Calculated properties

formula  symmetry  system  theory  remark  acceptor level position above E_v [eV]  min(E_T − E_V, E_C − E_T) for the deepest defect level [eV]
Al2AsCuSe2  I-4m2  Va(Cu)  a hydrogen-like model (on r2SCAN's band mass)  a hydrogen-like estimate  0.13  0.13